Calculated properties

Q: What does transition-state theory on r2SCAN+rVV10 give for tetrakis(tert-butoxo)hafnium adsorbed on a full inhibitor layer of butanethiol (bound by BuSH → C4H9* + S* + ½ H2; 2.7 per nm²) on clean W(110) surface (1.48 nm² cell) (remark: not checked against measurements; the inhibitors move aside, over an unknown barrier; with estimated vibrations)?
A: The E<sub>a</sub>(molecular desorption, 250 °C) in the Arrhenius rate law is 0.83 eV, the log10 of the frequency factor for molecular desorption in s⁻¹ at 250 °C is 20.8, the lg(k<sub>des</sub>/s⁻¹), molecular desorption, T = 150 °C is 10.9 and the lg(k<sub>des</sub>/s⁻¹), molecular desorption, T = 250 °C is 12.8.

Task: estimate the DFT-PBEsol result for a single Ir adatom on one layer of pseudomorphic Ir on Ru(0001) (remark: the same calculation in r2SCAN+rVV10 missed its lab check on metal adatoms; the added element's arrangement is assumed).
Answer: E<sub>ads</sub> (vs. isolated atom, negative = bound) -6.116 eV

Q: What does ωB97M-V//ωB97X-D3(BJ) give for the dissociation of rearranged NiHF⁺ into NiF⁺ and H in the gas phase (remark: not checked against measurements)?
A: The fragmentation energy at 0 K is 4.05 eV.

Task: estimate the r2SCAN+rVV10//rev-vdW-DF2 result for adsorbed NO on Si-terminated tetragonal MoSi<sub>2</sub>(112) (remark: the same calculation in rev-vdW-DF2 missed its lab check on binding energies; the surface itself rearranges).
Answer: harmonic ΔG<sub>ads</sub> at 200 °C, 10 Pa -1.27 eV, harmonic ΔG<sub>ads</sub> at 300 °C, 10 Pa -1.01 eV and harmonic ΔG<sub>ads</sub> at 400 °C, 10 Pa -0.75 eV

Q: What does transition-state theory on r2SCAN+rVV10 give for the reaction Mo(C6H6)2 → C12H11Mo* + H* (by C-H scission) at a full inhibitor layer of acetic acid (bound by AcOH → C2H3O* + O* + ½ H2; 3.9 per nm²) on clean Mo(110) surface (1.54 nm² cell, gas at 10 Pa) (remark: not checked against measurements; the top may be a constrained point on the way into the layer; with estimated vibrations)?
A: The activation energy for reaction out of the adsorbed state from the Arrhenius equation at 250 °C is 2.15 eV, the log10 A (s⁻¹), reaction from the adsorbed state, 250 °C is 11.8, the log10(k/s⁻¹) from the adsorbed state at 250 °C is -9.0 and the common logarithm of the rate coefficient for the reverse process (per second) at 250 °C is 7.4.

Q: What does r2SCAN+rVV10 give for Zn and Zr co-doped wurtzite GaN (16.7% and 16.7% of cation sites, respectively) ((0001) film at -2% biaxial strain, one quasi-random Ga32Zn8Zr8N48 cell)?
A: The volume per cation is 23.53 Å³, the c/a axial ratio is 1.656, the average internal parameter u is 0.3747 and the mean biaxial stress (tension positive) is -7.0 GPa.

Q: What does B3LYP-D4/C-PCM give for the first transition state in the aqueous cleavage of the Si-O bond of Si(OSiH3)2(CH3)-OSiH3 (a cluster model of a low-k organosilicate) by HF (3 further explicit waters, etchant at 1 mol/L, associative path; at this point: Si-F forms and 2 H transfers)?
A: The Si–O_LG distance (LG: leaving group) is 1.698 angstrom, the magnitude of the imaginary wavenumber is 469 cm-1, the Si···F distance for the bond being formed is 1.872 angstrom and the bond angle between the attacking and departing groups is 86 degrees.

Q: What does harmonic transition-state theory on r2SCAN+rVV10//rev-vdW-DF2 give for the bond scission of adsorbed RhF<sub>2</sub> that gives RhF* and F* on rhodium (111) (remark: the same calculation in rev-vdW-DF2 missed its lab check on barriers; no saddle, as the path falls straight to the products; the slab's lower magnetic state isn't used)?
A: The log10 k<sub>fwd</sub> (s⁻¹) at 200 °C is 7.4, the log10 k<sub>fwd</sub> (s⁻¹) at 300 °C is 8.5, the log10 k<sub>fwd</sub> (s⁻¹) at 400 °C is 9.3 and the log10 of the reverse rate constant in s⁻¹ at 300 °C, per site at unit coverages is 10.4.

Q: What does r2SCAN with HSE06 band edges give for the point defect As<sub>Ge</sub> in α-germanium (with the pure elements as reservoirs) (remark: an unsure finite-size correction; not checked against measurements)?
A: The formation energy with the Fermi level at midgap is 0.44 eV and the favoured charge state with the Fermi energy at the middle of the band gap is 1 e.

Q: What does r2SCAN-D4//ωB97X-D3(BJ) give for the gas-phase dissociative electron attachment e⁻ + SnHMe2 → SnHMe⁻ + CH3 (remark: not checked against measurements)?
A: The thermochemical threshold at 0 K is 0.57 eV.

Task: estimate the LAK on r2SCAN geometries result for an O atom (bonded to 2 In and 1 Ga; 3.07 Å from the defect) at an O vacancy holding two H (charge 0; as two H on metals; the missing O was bonded to 2 In and 1 Ga; nearest metals Ga at 1.8 Å, In at 2.3 Å, Zn at 2.8 Å, In at 2.9 Å and Zn at 3.5 Å) in a-InGaZnO<sub>4</sub> model prepared by cooling at 270 K/ps (remark: such values missed their lab check; a learned potential made the glass; includes a lasting rearrangement of the glass).
Answer: nuclear quadrupole coupling constant C_Q of ¹⁷O 5.37 MHz

Task: estimate the r2SCAN with semicore states result for an O atom (bonded to 2 In and 2 Zn at 1.87 to 2.40 Å) in amorphous In-Zn oxide (In:Zn = 1:1) (defect-free, quenched sample 1) (remark: such values missed their lab check; a learned potential made the glass).
Answer: nuclear quadrupole coupling constant C_Q of ¹⁷O -1.88 MHz

Task: estimate the ωB97M-V//ωB97X-D3(BJ) result for gaseous GeH(OH)2 (name: hydridodihydroxogermanium).
Answer: germanium 4p content of the orbital containing the added electron in the relaxed negative ion 47 %, germanium 4s content of the orbital containing the added electron in the relaxed negative ion 22 %, hydrogen 1s content of the orbital containing the added electron in the relaxed negative ion 14 %, oxygen 2p content of the orbital containing the added electron in the relaxed negative ion 14 % and root-mean-square radius of the excess electron's orbital at the optimized anion geometry 1.8 angstrom

Task: estimate the r2SCAN+rVV10 result for a Si dangling bond with three O back bonds near the interface of SiO<sub>2</sub> on 4H-SiC{0001} polar faces (4.6 Å into the amorphous SiO2 from interface 1, the Si face, (0001), of 4H-SiC against SiO2, total charge 0, reaction: Si-F + H2O → Si-OH + HF) (remark: one path at one site in one model; a higher saddle may be missing; not checked against measurements).
Answer: activation barrier in the forward direction 1.51 eV and reverse activation energy 1.09 eV

Task: estimate the HSE06 on r2SCAN geometries result for silicon dioxide (#152) (α-quartz structure, in shear on (0001) along [-12-10], other stresses relaxed) (remark: the same calculation in r2SCAN missed its lab check; the functionals may not fail in the same way; the indices depend on the axes' setting, which may be turned 180° about c from the usual one; in r2SCAN an instability sets in before the peak).
Answer: ideal shear strength τ<sub>max</sub> (estimated at the strain where the r2SCAN stress peaks) 7.11 GPa

Q: What does r2SCAN ΔSCF on HSE06 geometries give for an Al atom (bonded to 4 O at 1.75 to 1.80 Å; 2.4 Å from the defect's centre; 4.2 Å into the amorphous Al2O3 from the interface) at an O vacancy (charge +2; 4.4 Å into the amorphous Al2O3 from the interface) in a stack of amorphous Al2O3 on amorphous SiO2 (remark: atoms' shifts narrowly missed their lab check; one small model of the interface; includes a wider rearrangement of the stack; the frozen core made Al's shifts 12% off in test molecules; not converged with the cell's size)?
A: The aluminum 2p binding energy minus its average over the interior of the amorphous Al<sub>2</sub>O<sub>3</sub> lacking the defect is 1.50 eV.

Task: estimate the DFT (r2SCAN) result for the Σ9 (552)/(-1-12)[1-10] asymmetric tilt grain boundary in fcc Ir (remark: not checked against measurements; the cut leaves faces that lie above the crystal's plain ones).
Answer: work of separation, W<sub>sep</sub> 4.79 J/m²

Q: What does transition-state theory on optB88-vdW//r2SCAN+rVV10 give for the reaction Ru(tmm)(CO)3 → C7H5O3Ru* + H* (by C-H scission, with the H going to the surface's N; Ru(tmm)(CO)3 = tricarbonyl(trimethylenemethane)ruthenium) on clean TiN(100) surface (1.16 nm² cell, gas at 10 Pa) (remark: r2SCAN+rVV10 missed its lab check on sticking probabilities; the product can fall back, so it assumes a further step that takes 1 s; with estimated vibrations)?
A: The log10(r<sub>net</sub> / s⁻¹) per site at 150 °C, competing reactions neglected is -18.9, the log10(r<sub>net</sub> / s⁻¹) per site at 250 °C, competing reactions neglected is -18.2, the log10(r<sub>net</sub> / s⁻¹) per site at 350 °C, competing reactions neglected is -17.8 and the log10(r<sub>net</sub> / s⁻¹) per site at 450 °C, competing reactions neglected is -17.4.

Q: What does detailed balance with unit sticking on r2SCAN+rVV10//rev-vdW-DF2 give for WO2F2 adsorbed on Si-terminated tetragonal WSi2(112) (remark: the same calculation in rev-vdW-DF2 missed its lab check on binding energies)?
A: The log10(k<sub>des</sub>/s⁻¹) at 200 °C is -18.0, the log10(k<sub>des</sub>/s⁻¹) at 300 °C is -11.8 and the log10(k<sub>des</sub>/s⁻¹) at 400 °C is -7.4.

Q: What does RPBE give for Co in place of Si at the CoSi(001) (B20) / TiN(111) (N-terminated) coincidence interface (one antisite atom per 1.15 nm², matched at 6:15 surface cells, rotated by 0°, TiN strained by 1.5% and -2.4%) (remark: the same calculation in r2SCAN missed its lab check; an idealized interface, with no sites tried inside the TiN; the host has moments that may be an artifact; the interface was relaxed in a higher electronic state)?
A: The Rice–Wang change in the work of separation per antisite atom on the TiN fracture surface (negative if embrittling) is 1.02 eV.

Task: estimate the hybrid DFT (HSE06) result for La_W in free-standing monolayer 2H-WS<sub>2</sub> (remark: a lower bound, as the guest's own compounds aren't counted; not checked against measurements).
Answer: formation energy when neutral (W-rich, with La from double-hcp La) 2.74 eV and formation energy when neutral (S-rich, with La from double-hcp La) 0.00 eV

Q: What does HSE06 on r2SCAN geometries give for an O atom (bonded to 3 In and 1 Zn; 3.58 Å from the defect) at interstitial H (charge -1; as a hydroxyl; nearest metals Zn at 2.5 Å, In at 2.6 Å, In at 2.8 Å, In at 2.9 Å and In at 2.9 Å) in amorphous In-Zn oxide (In:Zn = 5:1) (remark: such values missed their lab check; a learned potential made the glass; it may ionize in a larger cell; metals trap two of the electrons, and in HSE06 such forms are almost never as stable as charge +1; includes a lasting rearrangement of the glass)?
A: The nuclear quadrupole coupling constant C_Q of ¹⁷O is -2.17 MHz.

Task: estimate the PBE0-D3(BJ) result for gaseous Mg(iPrCp)2.
Answer: shortest Mg–C bond distance between the central atom and a ligand 2.314 angstrom, maximum Mg-C distance between the central atom and its ligands 2.337 angstrom, IAO partial charge of the central Mg atom 1.79 e and Bader partial charge on the Mg centre 1.71 e

Task: estimate the rev-vdW-DF2 result for the reaction Ti(CH3NCH2)* → Ti* + CH3NCH2* on Al-terminated Al3Ti(110) (remark: this method puts whole depositions too far uphill).
Answer: reaction energy E<sub>rxn</sub>, non-interacting separate adsorbates 1.18 eV